r2SCAN+U gives Sr₂VO(PO₄)₂ in Cc a saturation magnetization of 0.069 T.